Task: estimate the PBEsol result for monoclinic Ba2N6IBr (Pm) (remark: doubtful).
Answer: hole mass (harmonic mean over directions) 1.012 m_e

Q: What does PBEsol+D3(BJ) give for tetragonal GeS2 (P42/nmc) (at 4 GPa) (remark: doubtful)?
A: The hole mass (harmonic mean over directions) is 0.975 m_e.

Q: What does TM give for BaCrO4 (I41/a) (-1% uniaxial strain along [100]) (remark: doubtful)?
A: The hole mass (harmonic mean over directions) is 2.470 m_e.

Task: estimate the LDA result for rhombohedral CdZnCaSeO6 (R3).
Answer: hole mass (harmonic mean over directions) 3.973 m_e

Task: estimate the LAK result for orthorhombic Al3Ga4N2As5 (Imm2).
Answer: hole mass (harmonic mean over directions) 0.215 m_e

Q: What does rVV10 give for monoclinic ScSbSe3 (P21/m) ((001) plane strained biaxially by -0.8%)?
A: The hole mass (harmonic mean over directions) is 0.554 m_e, the energy relative to the unstrained cell is 0.959 meV/atom and the mean in-plane stress, positive in tension is -0.715 GPa.

Task: estimate the MGGAC result for CaPb2O5 (P-1) (remark: doubtful).
Answer: hole mass (harmonic mean over directions) 1.962 m_e

Q: What does MS1 give for tetragonal ZrBa2GeO6 (P4/mmm)?
A: The hole mass (harmonic mean over directions) is 1.491 m_e and the median energy of the optical transitions is 9.163 eV.

Q: What does HSE06 give for rhombohedral Hg2Cd3Se4Te (R3m) (remark: doubtful: the gap is so narrow that the bands may be inverted)?
A: The hole mass (harmonic mean over directions) is 0.147 m_e.

Task: estimate the r2SCAN+D3(BJ) result for tetragonal TlNaCsPO4 (I-4) (remark: doubtful).
Answer: hole mass (harmonic mean over directions) 5.457 m_e

Q: What does PBEsol give for cubic In2Ge2O7 ((111) plane strained biaxially by -0.75%)?
A: The hole mass (harmonic mean over directions) is 1.815 m_e, the energy relative to the unstrained cell is 1.194 meV/atom and the mean in-plane stress, positive in tension is -2.216 GPa.

Q: What does optB88-vdW give for InTaO4 (Cmcm) (-1.6% biaxial strain in the (001) plane)?
A: The hole mass (harmonic mean over directions) is 1.557 m_e, the energy relative to the unstrained cell is 3.401 meV/atom and the mean in-plane stress, positive in tension is -2.230 GPa.

Task: estimate the r2SCAN result for monoclinic AlGa3N3P (Pm) (remark: doubtful: the gap is so narrow that the bands may be inverted).
Answer: hole mass (harmonic mean over directions) 0.357 m_e

Q: What does HSE06 give for cubic Hg3SnS4 (P-43m) (+2% (001) biaxial strain, out-of-plane dimension fixed) (remark: doubtful)?
A: The hole mass (harmonic mean over directions) is 0.984 m_e.

Task: estimate the PBEsol+D3(BJ) result for triclinic C10H14N4O3 (P-1) (remark: doubtful).
Answer: hole mass (harmonic mean over directions) 7.404 m_e

Q: What does PBEsol give for monoclinic TiGa4O8 (C2/m) (at 6 GPa)?
A: The hole mass (harmonic mean over directions) is 3.066 m_e.